Compound & Space group & System & Functional & Result & expt. \\
\hline
Ni2C & I4/mcm & - & GGA-PBEsol & frequency of the lowest Γ-point optical mode (negative values denote imaginary frequencies) -127.4 cm⁻¹ & - \\
ZrSn2Se6 & R-3 & - & rVV10 & frequency of the lowest Γ-point optical mode (negative values denote imaginary frequencies) -26.33 cm⁻¹ & - \\
trigonal SrMgAu$_2$Al$_2$ & P$\bar{3}$m1, #164 & - & SevenNet-0 (machine-learned potential) & frequency of the lowest Γ-point optical mode (negative values denote imaginary frequencies) 43.60 cm⁻¹ & - \\
cubic CaLaCuGa & F$\bar{4}$3m, #216 & - & r²SCAN & frequency of the lowest Γ-point optical mode (negative values denote imaginary frequencies) 66.92 cm⁻¹ & - \\
monoclinic PbCd$_3$S$_4$ & Cm, #8 & - & GGA-PBEsol & frequency of the lowest Γ-point optical mode (negative values denote imaginary frequencies) 32.79 cm⁻¹ & - \\
tetragonal YIrCoSi$_2$ & I$\bar{4}$m2, #119 & - & PET-OMat-S (machine-learned potential) & frequency of the lowest Γ-point optical mode (negative values denote imaginary frequencies) 138.8 cm⁻¹ & - \\
cubic Ra$_2$LaMoO$_6$ & Fm$\bar{3}$m, #225 & - & PET-MAD-S 1.6 (machine-learned potential) & frequency of the lowest Γ-point optical mode (negative values denote imaginary frequencies) -26.96 cm⁻¹ & - \\
trigonal Hf$_2$TaSe$_4$Te$_2$ & P3m1, #156 & -1% [1$\bar{1}$00] uniaxial strain & r2SCAN+D3(BJ) & frequency of the lowest Γ-point optical mode (negative values denote imaginary frequencies) 17.66 cm⁻¹ & - \\
tetragonal ordered LiCl$_{0.5}$I$_{0.5}$ & I$\bar{4}$2d, #122 & +1.5% equibiaxial strain in (001) & GGA-PBEsol & frequency of the lowest Γ-point optical mode (negative values denote imaginary frequencies) 56.52 cm⁻¹; mean electronic dielectric constant ε$_∞$ 3.016; isotropically averaged refractive index n(λ → ∞) 1.737; birefringence n$_∥$ − n$_⊥$ relative to the optic axis 0.007 & - \\
orthorhombic TiGeO$_4$ & Cmmm, #65 & - & GGA-PBEsol & frequency of the lowest Γ-point optical mode (negative values denote imaginary frequencies) 110.7 cm⁻¹ & - \\
trigonal Ta$_2$Nb$_2$CN & P3m1, #156 & - & PET-OMat-S (machine-learned potential) & frequency of the lowest Γ-point optical mode (negative values denote imaginary frequencies) 53.39 cm⁻¹ & - \\
hexagonal LaNi$_3$Cu$_2$ & P6/mmm, #191 & +2.4% biaxial strain in (0001), no Poisson relaxation & PET-OMat-S (machine-learned potential) & frequency of the lowest Γ-point optical mode (negative values denote imaginary frequencies) 48.50 cm⁻¹ & - \\
Ir2Cu2Pt & C2/m & - & r²SCAN & frequency of the lowest Γ-point optical mode (negative values denote imaginary frequencies) 46.85 cm⁻¹ & - \\
rhombohedral BiAlPAs & R3m, #160 & - & r²SCAN & frequency of the lowest Γ-point optical mode (negative values denote imaginary frequencies) -29.51 cm⁻¹ & - \\
tetragonal ZrGa$_2$In & P4/mmm, #123 & - & HSE & frequency of the lowest Γ-point optical mode (negative values denote imaginary frequencies) 116.2 cm⁻¹ & - \\
half-Heusler HfRhAs & - & - & LDA & frequency of the lowest Γ-point optical mode (negative values denote imaginary frequencies) 181.7 cm⁻¹ & - \\
cubic cadmium selenide (CdSe) & Fm$\bar{3}$m, #225 & +2.4% equibiaxial strain in (110) & vdW-DF-cx & frequency of the lowest Γ-point optical mode (negative values denote imaginary frequencies) 65.29 cm⁻¹ & - \\
Hf5Ag & P4/mmm & - & LDA & frequency of the lowest Γ-point optical mode (negative values denote imaginary frequencies) 54.96 cm⁻¹ & - \\
orthorhombic Al$_3$BP$_4$ & Amm2, #38 & - & GGA-PBEsol & frequency of the lowest Γ-point optical mode (negative values denote imaginary frequencies) 92.98 cm⁻¹; average lattice thermal conductivity at 300 K 37.10 W/m-K; mean κ$_{lat}$ of the monoisotopic crystal at T = 300 K 37.22 W/m-K & - \\
orthorhombic Ni$_5$Sn & Cmmm, #65 & - & MACE-MPA-0 (machine-learned potential) & frequency of the lowest Γ-point optical mode (negative values denote imaginary frequencies) 121.8 cm⁻¹ & - \\
trigonal Pt$_5$S$_3$Se$_5$Te$_2$ & P3m1, #156 & under 4 GPa & rVV10 & frequency of the lowest Γ-point optical mode (negative values denote imaginary frequencies) 26.31 cm⁻¹ & - \\
ZrGe & Cmcm & +3% biaxial strain in the (001) plane, other dimensions held & HSE12 & frequency of the lowest Γ-point optical mode (negative values denote imaginary frequencies) 92.27 cm⁻¹ & - \\
monoclinic TiCr$_5$ & C2/m, #12 & -2.4% biaxial strain in (010), no Poisson relaxation & HSE & frequency of the lowest Γ-point optical mode (negative values denote imaginary frequencies) 221.5 cm⁻¹ & - \\
cubic perovskite strontium metasilicate & - & under 5 GPa & SG4 & frequency of the lowest Γ-point optical mode (negative values denote imaginary frequencies) 257.5 cm⁻¹; mean electronic dielectric constant ε$_∞$ 3.960; isotropically averaged refractive index n(λ → ∞) 1.990; birefringence n$_∥$ − n$_⊥$ relative to the optic axis 0.000 & SrSiO3 (monoclinic) at ambient pressure: refractive index = 1.637 (at 589 nm, larger of two listed indices) \\
tetragonal Mg$_3$Cu$_2$Pb & P4/mmm, #123 & - & HSE & frequency of the lowest Γ-point optical mode (negative values denote imaginary frequencies) 44.11 cm⁻¹ & - \\
tetragonal Cs$_2$AgBr & P4/mmm, #123 & - & SevenNet-l3i5 (machine-learned potential) & frequency of the lowest Γ-point optical mode (negative values denote imaginary frequencies) 28.47 cm⁻¹ & - \\
InMnP & P4/nmm & on the lattice of MgMnP & MACE-MPA-0 (machine-learned potential) & frequency of the lowest Γ-point optical mode (negative values denote imaginary frequencies) 97.14 cm⁻¹ & - \\
tetragonal NaH$_2$N & P$\bar{4}$2$_1$m, #113 & - & r2SCAN+D3(BJ) & frequency of the lowest Γ-point optical mode (negative values denote imaginary frequencies) 144.7 cm⁻¹ & - \\
KPdO6Br & P312 & - & r2SCAN+D3(BJ)-ATM & frequency of the lowest Γ-point optical mode (negative values denote imaginary frequencies) 110.3 cm⁻¹; mean electronic dielectric constant ε$_∞$ 4.563; isotropically averaged refractive index n(λ → ∞) 2.136 & - \\
monoclinic HgSbP & Cm, #8 & -1.6% [010] uniaxial strain & rVV10 & frequency of the lowest Γ-point optical mode (negative values denote imaginary frequencies) 24.84 cm⁻¹ & - \\
Ti2RuCu & P4/mmm & - & GGA-PBEsol & frequency of the lowest Γ-point optical mode (negative values denote imaginary frequencies) 91.65 cm⁻¹ & - \\
tetragonal IrPtSn$_4$ & P4/mmm, #123 & - & PET-OMat-S (machine-learned potential) & frequency of the lowest Γ-point optical mode (negative values denote imaginary frequencies) 73.67 cm⁻¹ & - \\